Simulation summary

- Zr3Cu3Al2 [P-62m, hexagonal]: r2SCAN mean Bader charge (Zr) 1.31 e, mean Bader charge (Cu) -1.57 e, mean Bader charge (Al) 0.40 e
- LiAcPt2Ge2 [P-3m1, trigonal]: r2SCAN states at Fermi level with spin-orbit coupling 0.54 per eV per atom
- Np2PuF11 [Ibam, orthorhombic]: r²SCAN+U magnetisation 0.52 T
- HgZnTe2 [I-42d, tetragonal]: r²SCAN+rVV10 bulk modulus 48 GPa
- Ni3AuN [Pm-3m, cubic]: r2SCAN log moment slope with log volume 3.52, hydrostatic bulk modulus 222 GPa
- TiIn [Pmma, orthorhombic]: r2SCAN nearest neighbours (Ti–Ti) 2.87 Å, nearest neighbours (Ti–In) 2.95 Å
- Rb2TiOs3O12 [C2, monoclinic]: r2SCAN calculated band gap 0.11 eV
- La4NS3Cl3 [P63mc]: HSE06 calculated band gap 4.05 eV
- C13H12F2N2O4 [Pc]: HSE06 calculated band gap 4.05 eV
- ZrCuZn [P-6m2, hexagonal]: r2SCAN interband ε2 (3 eV) 10, interband ε2 (5 eV) 8.6
- barium hexafluororhodate(IV) [R-3m, rhombohedral]: r2SCAN density 5.06 g/cm³
- NaReO2F4 [P-42_1m, tetragonal]: r²SCAN+rVV10 nearest neighbours (Re–O) 1.68 Å, nearest neighbours (Re–F) 1.87 Å, nearest neighbours (Na–F) 2.24 Å